We ran HSE06 hybrid DFT on Sc₂SbTe in No. 123 (remark: doubtful: it includes the strain energy of another functional's geometry) and found that its ΔEf is -1.22 eV per atom.
When Ga₃InTeSe₃ in No. 8 is calculated with PET-OMat-S+D3(BJ) (machine-learned potential), the ΔEf is -0.44 eV per atom.
We ran DFT (PBEsol) on La₆N₂O₂SeS₃ in No. 8 and found that its ΔEf is -2.38 eV per atom.
When NiRh₂HgC in No. 123 is calculated with r2SCAN meta-GGA, the ΔEf is 0.05 eV per atom.
We ran LAK on SnCu₂S₂Se in No. 44 (remark: doubtful: it includes the strain energy of another functional's geometry) and found that its ΔEf is -0.45 eV per atom.
When Pb₆GeSn₅ in No. 156 is calculated with DFT (PBEsol), the ΔEf is 0.23 eV per atom.
We ran r2SCAN+D3(BJ) on VTa₂C₂ in No. 166 and found that its ΔEf is -0.67 eV per atom.
We ran DFT (PBEsol) on Nb₂Hf₂C₃N in No. 47 and found that its ΔEf is -1.02 eV per atom.